At the hybrid DFT (HSE06) level, a defect pair of substitutional oxygen on the carbon site and a vacancy on the silicon sublattice in beta-CSi (3C polytype, charge +1, spin 3/2, about C3v symmetry, nucleus: Si with 4 C at 1.85 to 1.89 Å, 1.85 Å from the atom with the most spin, mean of 3 alike) (remark: a state with opposed spins is lower; not HSE06's ground state) shows a local spin population from Voronoi analysis of 0.009 electrons, a l = 0 projected spin population in the atom's PAW sphere of -0.004 electrons, a p-orbital spin population in the atom's PAW sphere of -0.009 electrons and a d-projected spin magnetization within the atom's PAW sphere of 0.012 electrons.
At the DD-PBE0 on HSE06 geometries level, a defect pair of a substitutional antimony dopant and a carbon interstitial in c-Si (charge 0, spin 1/2, about Cs symmetry, nucleus: Si with 1 C at 1.77 Å, 2 Si at 2.31 Å and 1 Sb at 2.67 Å, 2.74 Å from the atom with the most spin) shows a local spin population from Voronoi analysis of 0.019 electrons.
At the PBEsol on HSE06 geometries level, interstitial H in HfO2 [Pca21] (charge 0, spin 1/2, about C1 symmetry, nucleus: Hf with 7 O at 2.05 to 2.22 Å, 4.6 Å from the atom with the most spin) (remark: this charge is never the stable one; the electron may be partly the host's own) shows a local spin population from Voronoi analysis of 0.018 electrons.
At the PBEsol on HSE06 geometries level, a defect pair of a monovacancy and a fluorine interstitial in diamond-cubic Ge [Fd-3m] (at the measured lattice, charge -2, spin 1/2, about C1 symmetry, nucleus: Ge with 3 Ge at 2.46 to 2.52 Å and 1 F at 2.60 Å, with the most spin) (remark: probably depends on the cell's size; sensitive to the k-mesh) shows a local spin population from Voronoi analysis of 0.146 electrons.
According to PBEsol on HSE06 geometries, a vacancy on the silicon sublattice in β-N4Si3 [P63/m] (charge -1, spin 1/2, about C1 symmetry, nucleus: Si with 4 N at 1.73 to 1.74 Å, 3.92 Å from the atom with the most spin) has a local spin population from Voronoi analysis of 0.004 electrons.
At the hybrid DFT (HSE06) level, a defect pair of substitutional phosphorus on the germanium site and a vacancy on the silicon sublattice in zinc-blende Si0.5Ge0.5 (an ordered alloy, charge -1, spin 1, about C3v symmetry, nucleus: P with 3 Si at 2.30 Å, part of the defect, 3.72 Å from the atom with the most spin) (remark: the ground state is unsure) shows a local spin population from Voronoi analysis of 0.014 electrons, a l = 0 projected spin population in the atom's PAW sphere of -0.001 electrons, a p-orbital spin population in the atom's PAW sphere of 0.001 electrons and a d-projected spin magnetization within the atom's PAW sphere of 0.002 electrons.
According to PBEsol on HSE06 geometries, a defect pair of substitutional carbon on the oxygen site and substitutional tin on the silicon site in α-quartz O2Si (charge -1, spin 1/2, about C1 symmetry, nucleus: Si with 3 O at 1.62 to 1.65 Å and 1 C at 1.78 Å, 1.78 Å from the atom with the most spin) has a local spin population from Voronoi analysis of 0.040 electrons.
According to hybrid DFT (HSE06), B on Si's site in HfSiO4 [I41/amd] (charge 0, spin 1/2, about Cs symmetry, nucleus: Hf with 8 O at 2.12 to 2.31 Å, 4.42 Å from the atom with the most spin) has a local spin population from Voronoi analysis of -0.001 electrons and a d-projected spin magnetization within the atom's PAW sphere of -0.001 electrons.